Compound  Symmetry  Theory  Result
Ta2ScC3  Immm  r²SCAN  wavelength of the reflectance dip 660 nm; R_min at the reflectivity dip 30 %
PdUSe3  Pnma  r²SCAN  stiffness matrix element C11 92.9 GPa; stiffness matrix element C12 69.4 GPa; stiffness matrix element C13 49.8 GPa; stiffness matrix element C22 136 GPa; stiffness matrix element C23 53.2 GPa; stiffness matrix element C33 76.2 GPa
Al12Nb  Im-3  r²SCAN  average atomic basin volume of niobium from Bader analysis 22.6 Å³; average atomic basin volume of aluminum from Bader analysis 16.6 Å³
Sc3MgY3S8  R-3m  r²SCAN  electronic DOS at the Fermi energy 0.29 per eV per atom